We ran PET-OMAD-S (machine-learned potential) on Sc8ZrP6 [#148] (P = 1.5 GPa) and found that its bulk modulus K is 80 GPa.

We ran MACE-MPA-0 (machine-learned potential) on ScMn2Ge4 [#139] and found that its volume is 16.3 Å^3/atom.

We ran GGA-PBEsol on NaLa2TlSe4 [P2/m] and found that its calculated minimum direct band gap is 1.638 eV.

When Sr3Mo2Se7 [#139] is calculated with r²SCAN, the volume is 26.7 Å^3/atom.

When C10H8BrSb3O2 [#11] is calculated with rVV10 (remark: without LO-TO splitting), the ω_max(Γ) is 3106 cm^-1.

We ran MACE-MPA-0 (machine-learned potential) on NiTi [#147] (+0.5% [0001] uniaxial strain) and found that its E(ε) − E(0) is 0.100 meV/atom and its tension-positive uniaxial stress is 0.473 GPa.

We ran vdW-DF3-opt1 on Sn2PtS6 [#164] and found that its calculated minimum direct band gap is 1.432 eV.

When ordered CaAl0.5Ga0.5N [#46] is calculated with r²SCAN, the ΔE relative to the P4mm configuration is 5.525 meV/atom.

When Ti2Fe7 [#69] is calculated with GGA-PBEsol (remark: doubtful), the DOS within ~0.2 eV of EF is 1.070 states/eV per atom.

When Pb4Ge7C5 [#6] is calculated with GGA-PBEsol, the volume is 19.2 Å^3/atom.

When CrWNi10 [Cm] is calculated with mBEEF (remark: doubtful: it includes the strain energy of another functional's geometry), the ΔHf is 0.06 eV atom⁻¹.

We ran HSE on LiLa2O3H [Immm] and found that its volume is 12.3 Å^3/atom.

When Hf4TeSe3 [C2] (-0.8% biaxial strain in the (010) plane) is calculated with r²SCAN, the unit-cell parameter a is 5.062 Å, the lattice parameter b is 12.59 Å, the lattice constant c is 5.061 Å, the ρ is 11.10 g/cc, the mean nearest-neighbor separation is 2.715 Å and the minimum distance from Se to its nearest neighbors is 2.690 Å.

We ran HSE06+D3 on CFN [#107] (P = 4 GPa) and found that its calculated bandgap is 7.66 eV.

We ran r2SCAN-L on orthorhombic CsPbBr3 and found that its calculated bandgap is 3.11 eV.

When Bi2SbGaS6 [#160] (P = 6 GPa) is calculated with TPSSh, the calculated minimum direct band gap is 0.777 eV.